Calculated properties

LDA gives the (11-20) surface of YZrP2 (R-3m) (13.3 Å film) an average DOS within approximately ±0.2 eV of the Fermi level of 0.467 states/eV per atom.

HSE06 gives the (110) surface of Au8Zn2Sn (C2/m) (7.7 Å film) an average DOS within approximately ±0.2 eV of the Fermi level of 0.254 states/eV per atom.

HSE06 gives the (001) surface of CaPt4Ge2 (P42/mnm) (5.9 Å film) an average DOS within approximately ±0.2 eV of the Fermi level of 0.272 states/eV per atom.

BEEF-vdW gives a (100) surface slab of WRh₂Cu (~8 Å slab cut parallel to {110} of the tetragonal parent structure, with Co occupying the outermost Cu sites) an average DOS within approximately ±0.2 eV of the Fermi level of 1.256 states/eV per atom, a degree of spin polarisation around EF of -13.91 % and a highest spin moment of any atom of 1.388 Bohr magnetons.

HSE06 gives YbPdPb (P-62m, hexagonal) an average DOS within approximately ±0.2 eV of the Fermi level of 0.385 states/eV per atom.

WC predicts that the (0001) Ti₄Mo₃ surface (R-3m, rhombohedral) (12.8-Å-thick slab) has an average DOS within approximately ±0.2 eV of the Fermi level of 1.487 states/eV per atom.

BEEF-vdW gives the (11-20) VMoC surface (P3m1, trigonal) (5.9-Å-thick slab) an average DOS within approximately ±0.2 eV of the Fermi level of 0.984 states/eV per atom.

HSE06 gives the (0 1 0) Ti₃Ru₃Ni₂Al₂ surface (Amm2, orthorhombic) (8.3-Å-thick slab) an average DOS within approximately ±0.2 eV of the Fermi level of 0.478 states/eV per atom.

r2SCAN+SOC gives VPtB (Cmcm, orthorhombic) an average DOS within approximately ±0.2 eV of the Fermi level of 0.564 states/eV per atom.

HISS gives a sheet of Ta2WMo2S10 (Cm) (2 layers) an average DOS within approximately ±0.2 eV of the Fermi level of 0.225 states/eV per atom.

PBEsol gives the (11-20) surface of Ba2MgAu (R3m) (9.5 Å film) an average DOS within approximately ±0.2 eV of the Fermi level of 0.914 states/eV per atom.

HSE06 predicts that Cs₃Te₂Se₂ (P-1, triclinic) has an average DOS within approximately ±0.2 eV of the Fermi level of 0.083 states/eV per atom.

BLYP predicts that the (1 1 1) Pd₂Ni₆N surface (Fm-3m, cubic) (16.9-Å-thick slab) has an average DOS within approximately ±0.2 eV of the Fermi level of 1.368 states/eV per atom.

PBEsol gives the (11-20) CuSnSb surface (P3m1, trigonal) (4.0-Å-thick slab) (remark: doubtful) an average DOS within approximately ±0.2 eV of the Fermi level of 0.526 states/eV per atom.

PBEsol gives YNbSi (I4/mmm, tetragonal) an average DOS within approximately ±0.2 eV of the Fermi level of 1.125 states/eV per atom.

PBEsol predicts that Sc₂Cu₂Sn (Cmmm, orthorhombic) has an average DOS within approximately ±0.2 eV of the Fermi level of 0.766 states/eV per atom, a polycrystalline shear modulus in the Voigt-Reuss-Hill approximation of 43.01 GPa, a polycrystalline Young's modulus (Hill) of 112.0 GPa, a Voigt-Reuss-Hill Poisson ratio ν_VRH of 0.302, a longitudinal acoustic velocity (polycrystalline average) of 4.902 km s⁻¹ and an isotropic aggregate VS of 2.612 km s⁻¹.